Computed values

Task: estimate the HSE06//r2SCAN+rVV10 result for the removal of one surface atom as H2O(g) on reorganized form of the bare monoclinic HfO$_{2}$ (001) facet after HBr adsorption to a coverage of 2.8 nm⁻² (1.05 nm² cell) (remark: not checked against measurements; an upper bound).
Answer: lowest removal energy found among the sites, with any ligands supplied by the surface 1.59 eV

Q: What does r2SCAN+rVV10 give for nonpolar orthorhombic Pbcn Hf$_{0.5}$Zr$_{0.5}$O$_{2}$ co-doped with 12.5% Al on the cation sublattice and 6.25% F on the anion sublattice (stress-free, one quasi-random Hf14Zr14Al4O60F4 cell)?
A: The Bader charge of Al (average) is 2.61 e, the Bader charge of Hf (average) is 2.73 e, the Bader charge of Zr (average) is 2.70 e, the Bader charge of O (average) is -1.38 e and the Bader charge of F (average) is -0.87 e.

Task: estimate the r2SCAN+rVV10 result for tetragonal (P42/nmc) HfO2 with Lu on 6.25% of the cation sites and Nb on 6.25% of the cation sites (stress-free, one quasi-random Hf28Lu2Nb2O64 cell).
Answer: Bader charge of Lu (average) 2.24 e, Bader charge of Hf (average) 2.74 e, Bader charge of Nb (average) 2.85 e and Bader charge of O (average) -1.36 e

Task: estimate the transition-state theory on r2SCAN+rVV10 result for the reaction Ta(NMe2)5 → Ta(NMe2)4* + NMe2* (dissociative adsorption) on bare amorphous InGaZnO4 (1.16 nm² cell) (remark: this method missed its lab check on barriers; one patch of a glass that a learned potential made; other bonds change too).
Answer: log10 of the rate constant in s⁻¹ from the adsorbed state at 100 °C 4.2, log10 of the rate constant in s⁻¹ from the adsorbed state at 200 °C 5.9, log10 of the rate constant in s⁻¹ from the adsorbed state at 300 °C 7.0 and log10 of the rate constant in s⁻¹ from the adsorbed state at 400 °C 7.8

Task: estimate the PBEsol + Landauer transport result for fcc Rh Σ27 (1 $\bar{4}$ 1)/($\bar{1}$1 $\bar{4}$ 5) asymmetric grain boundary (θ = 35.4°) with interstitial O (site ranked 18 of 146 from the most stable by a learned potential, 1.09 solute atoms per nm²) (remark: the same calculation in r2SCAN missed its lab check on pure metals' clean boundaries).
Answer: change in specific resistance relative to the clean grain boundary 0.012 fΩ m², resistance-area product 0.467 fΩ m², average electron reflection coefficient, incident from the (1 $\bar{4}$ 1) grain 52.4 %, average electron reflection coefficient, incident from the ($\bar{1}$1 $\bar{4}$ 5) grain 52.0 % and Landauer conductance divided by cross-sectional area 1.117 ×10¹⁵ S/m²

Q: What does r2SCAN+rVV10 give for the TiN(100)-supported Ir_5 cluster (bare support) (lowest heaped or upright form)?
A: The minimum intra-cluster Ir-Ir bond length is 2.58 Å, the d$_{min}$(N_surf) is 1.96 Å, the sum of the Bader charges of the cluster atoms is -1.80 e, the cluster-projected net spin moment, Hirshfeld scheme is 0.0 Bohr magnetons and the cluster adhesion energy referenced to the unrelaxed gas-phase cluster in its supported shape (positive means bound) is 12.68 eV.

Q: What does r2SCAN on r2SCAN+rVV10 geometries give for Sr_Ba at the 180° (100) domain wall in tetragonal BaTiO$_{3}$ (with a and b clamped to SrTiO3, charge 0, defect at (0, 0, 0) of the non-polar parent's cell, one defect per 65 Å² of wall) (remark: not checked against measurements)?
A: The defect–domain-wall binding energy (positive = attractive) is 0.000 eV and the absolute value of the defect energy difference between the two domains is 0.000 eV.

Task: estimate the r2SCAN result for polar orthorhombic (space group No. 29) Hf$_{0.5}$Zr$_{0.5}$O$_{2}$ co-substituted with La (3.12% of cation sites) and Sc (3.12% of cation sites) plus compensating O-site vacancies (1.56% of O sites) (stress-free, one quasi-random Hf15Zr15LaScO63 cell) (remark: not checked against measurements).
Answer: direction-averaged optical permittivity 4.85

Task: estimate the CCSD(T)//ωB97X-D3(BJ) result for AuCl⁺ formation from gas-phase AuCl$_{2}$ (e⁻ + AuCl$_{2}$ → AuCl⁺ + Cl + 2e⁻) (remark: not checked against measurements).
Answer: thermochemical threshold at 0 K 12.74 eV

Task: estimate the r2SCAN+rVV10 result for a shorted capacitor of polar (Pca21) Hf0.5Zr0.5O2 (001) between Ti-ended TiN(111) electrodes (8 cation planes thick, ordered alloy, rock-salt TiN strained to fit the film, abrupt single-domain model, polarization counted from cubic fluorite, with 1 O removed for each outermost cation at its top interface, polarized away from the top interface, at the interface that the polarization points toward) (remark: not checked against measurements; the film became distorted at an interface; the film reconstructed here).
Answer: areal density of O(film)–Ti(electrode) contacts 22.7 per nm², shortest distance from a film oxygen atom to an electrode titanium atom 2.08 Å, average O(film)–Ti(electrode) contact distance 2.18 Å, areal density of Hf(film)–Ti(electrode) contacts 12.6 per nm², shortest distance from a film hafnium atom to an electrode titanium atom 2.87 Å and average Hf(film)–Ti(electrode) contact distance 3.27 Å

Task: estimate the PBEsol result for SrNi$_{2}$Ge (P6$_{3}$/mmc) (remark: not checked against measurements).
Answer: G/A (ballistic) across (0001) 0.221 ×10¹⁵ S/m², G/A (ballistic) across (10$\bar{1}$0) 0.897 ×10¹⁵ S/m², G/A (ballistic) across (11$\bar{2}$0) 0.880 ×10¹⁵ S/m², G/A (ballistic) across (10$\bar{1}$1) 0.852 ×10¹⁵ S/m² and mean ballistic G/A, averaged over all planes 0.716 ×10¹⁵ S/m²

Task: estimate the HSE06 (partly with r2SCAN force constants) + T-matrix and Boltzmann transport result for the O$_\text{i}$ defect in AlN (charge -2, no free-carrier scattering, 1e20 defects/cm³) (remark: the same calculation in r2SCAN missed its lab check on dopants that give free carriers; the defect's scattering is probably a little low).
Answer: average rate of phonon scattering by defects at 2 THz 2.4 ns⁻¹, average rate of phonon scattering by defects at 3 THz 18 ns⁻¹, average rate of phonon scattering by defects at 4 THz 110 ns⁻¹, average rate of phonon scattering by defects at 6 THz 190 ns⁻¹, average rate of phonon scattering by defects at 8 THz 150 ns⁻¹ and average rate of phonon scattering by defects at 12 THz 140 ns⁻¹